{"formula": "α-cristobalite SiO2(101) with 4.9 single silanols per nm²", "case": "gain peak (mostly the O-H stretch of OH bonded to Si) in the infrared difference spectrum (after less before, reacting groups only, field normal to the surface, 20 cm-1 line width) of the step Mg-O-H* + HfCl4 → Mg-O-HfCl3* + HCl (earlier: MgCp2 binds at O-H and loses Cp as CpH, then H2O replaces the grafted group's Cp with OH, releasing CpH), 1.6 nm² cell", "xc": "r2SCAN+rVV10", "remark": "not checked against measurements; other bonds also changed, which the equation doesn't show; the product may have lower forms", "IR band strength gained per cell, quoted for a single line with the same peak height [km/mol]": 13}